Simulation summary

[r2SCAN] AlPO4 in Imma: computed band gap volume deformation potential = -13.50 eV, dE_g/dP = 78.1 meV per GPa, computed dE_g^dir/d ln V = -13.50 eV
[r2SCAN] double perovskite ReBa2LiO6: computed band gap volume deformation potential = -0.24 eV, dE_g/dP = 2.5 meV per GPa, computed dE_g^dir/d ln V = -0.28 eV
[r2SCAN] AlMnSi in P4/nmm: computed band gap volume deformation potential = 0.07 eV, dE_g/dP = -0.4 meV per GPa, computed dE_g^dir/d ln V = -1.50 eV